DFT results

Within HSE06 (partly with r2SCAN force constants) + T-matrix, yttrium on a lattice site in cubic diamond (carbon) (zero net charge, N↑ − N↓ = 1) (remark: not checked against measurements; leaves out scattering by the defect's spin or reorientation; from a small supercell, whose images affect the defect strongly; rough, as an atom is too loosely held to be harmonic) is found to have a frequency of resonant phonon scattering of 1.5 THz.
Within HSE06 (partly with r2SCAN force constants) + T-matrix, Cu on B's site in cubic BAs [F-43m] (charge -2) (remark: not checked against measurements) is found to have a frequency of resonant phonon scattering of 3.4 THz.
Interstitial Fe in ZnInGaO4 [R3m] (ordered model, charge +3, 5 unpaired electrons) was studied in PBEsol (partly with r2SCAN force constants) + T-matrix (remark: not checked against measurements; the defect's scattering is probably a little low; a weak resonance can come from the cell's size; leaves out scattering by the defect's spin or reorientation; the real, disordered material conducts heat much less well), where its frequency of resonant phonon scattering equals 1.5 THz.
Within PBEsol (partly with r2SCAN force constants) + T-matrix, Ga on Be's site in wurtzite BeO [P63mc] (charge +1) (remark: not checked against measurements; the defect's scattering is probably a little low; a weak resonance can come from the cell's size) is found to have a frequency of resonant phonon scattering of 5.0 THz.
Within HSE06 (partly with r2SCAN force constants) + T-matrix, As on B's site in zinc-blende BP [F-43m] (charge +2) (remark: not checked against measurements; from a small supercell, whose images affect the defect strongly) is found to have a frequency of resonant phonon scattering of 5.0 THz.
Interstitial chlorine in wurtzite aluminum nitride [#186] (q = +1) was studied in r2SCAN + T-matrix (remark: not checked against measurements; the defect's scattering is probably a little low; a weak resonance can come from the cell's size), where its frequency of resonant phonon scattering equals 4.3 THz.
A cadmium substitutional on magnesium in magnesium oxide [#225] (charge-neutral) was studied in r2SCAN + T-matrix (remark: not checked against measurements), where its frequency of resonant phonon scattering equals 4.2 THz.
Within r2SCAN + T-matrix, Ti on In's site in zinc-blende InP [F-43m] (charge +1) (remark: not checked against measurements; the defect's scattering is probably a little low; a weak resonance can come from the cell's size) is found to have a frequency of resonant phonon scattering of 3.0 THz.
Within PBEsol (partly with r2SCAN force constants) + T-matrix, interstitial Al in diamond-cubic Ge [Fd-3m] (charge +1) (remark: not checked against measurements; from a small supercell, whose images affect the defect strongly; the host's gap nearly or wholly closes in this functional) is found to have a frequency of resonant phonon scattering of 4.0 THz.
A molybdenum substitutional on silicon in 4H-silicon carbide (4H, Si(k) site, q = +2) was studied in HSE06 (partly with r2SCAN force constants) + T-matrix (remark: not checked against measurements; the defect's scattering is probably a little low; a weak resonance can come from the cell's size; from a small supercell, whose images affect the defect strongly), where its frequency of resonant phonon scattering equals 4.8 THz.
Within r2SCAN + T-matrix, interstitial boron in wurtzite gallium nitride (q = +3) (remark: not checked against measurements; the defect's scattering is probably a little low; a weak resonance can come from the cell's size) is found to have a frequency of resonant phonon scattering of 2.3 THz.
W on B's site in BN [F-43m] (neutral, 1 unpaired electron) was studied in r2SCAN + T-matrix (remark: not checked against measurements; leaves out scattering by the defect's spin or reorientation; the force constants are rough), where its frequency of resonant phonon scattering equals 2.8 THz.
A vacancy on As's site in zinc-blende AlAs [F-43m] (charge +1) was studied in PBEsol (partly with r2SCAN force constants) + T-matrix (remark: not checked against measurements; the defect's scattering is probably a little low; a weak resonance can come from the cell's size; a lower structure may have been missed; this charge state may not be the stable one; rough, as an atom is too loosely held to be harmonic), where its frequency of resonant phonon scattering equals 1.0 THz.
Within HSE06 (partly with r2SCAN force constants) + T-matrix, a carbon substitutional on antimony in cubic aluminum antimonide (q = -1) (remark: not checked against measurements; the defect's scattering is probably a little low; a weak resonance can come from the cell's size) is found to have a frequency of resonant phonon scattering of 3.3 THz.
Within PBEsol (partly with r2SCAN force constants) + T-matrix, interstitial iron in β-silicon nitride (defect charge +1, spin magnetic moment 3 μ<sub>B</sub>) (remark: not checked against measurements; the defect's scattering is probably a little low; a weak resonance can come from the cell's size; leaves out scattering by the defect's spin or reorientation; this method makes the pure crystal's conductivity far too high) is found to have a frequency of resonant phonon scattering of 3.6 THz.
Within PBEsol (partly with r2SCAN force constants) + T-matrix, Hf on Ge's site in zinc-blende GeSi [F-43m] (ordered model, neutral, Hf relaxed off the site) (remark: not checked against measurements; from a small supercell, whose images affect the defect strongly; the real, disordered material conducts heat much less well) is found to have a frequency of resonant phonon scattering of 1.7 THz.
Zr on Al's site in zinc-blende AlP [F-43m] (charge +1) was studied in HSE06 (partly with r2SCAN force constants) + T-matrix (remark: not checked against measurements; the defect's scattering is probably a little low; a weak resonance can come from the cell's size; from a small supercell, whose images affect the defect strongly), where its frequency of resonant phonon scattering equals 2.5 THz.
Within r2SCAN + T-matrix, tantalum on a lattice site in silicon-I (zero net charge, N↑ − N↓ = 1) (remark: not checked against measurements; leaves out scattering by the defect's spin or reorientation; rough, as its electronic state depends on the k-points; sensitive to a small gap between the defect's levels) is found to have a frequency of resonant phonon scattering of 1.9 THz.
Within HSE06 (partly with r2SCAN force constants) + T-matrix, a silicon substitutional on gallium in zinc-blende gallium arsenide [#216] (q = +1) (remark: not checked against measurements; the defect's scattering is probably a little low; a weak resonance can come from the cell's size) is found to have a frequency of resonant phonon scattering of 3.6 THz.
A hydrogen substitutional on oxygen in zincite (zinc oxide) (q = +1) was studied in HSE06 (partly with r2SCAN force constants) + T-matrix (remark: not checked against measurements; the defect's scattering is probably a little low; a weak resonance can come from the cell's size; rough, as an atom is too loosely held to be harmonic), where its frequency of resonant phonon scattering equals 1.1 THz.
Within r2SCAN + T-matrix, a phosphorus substitutional on indium in zinc-blende indium arsenide (q = +2) (remark: not checked against measurements; the defect's scattering is probably a little low; a weak resonance can come from the cell's size; the host's gap nearly or wholly closes in this functional) is found to have a frequency of resonant phonon scattering of 2.5 THz.
As on Al's site in alpha-Al2O3 [R-3c] (charge -2, As relaxed off the site) was studied in r2SCAN + T-matrix (remark: not checked against measurements; the defect's scattering is probably a little low; a weak resonance can come from the cell's size), where its frequency of resonant phonon scattering equals 4.1 THz.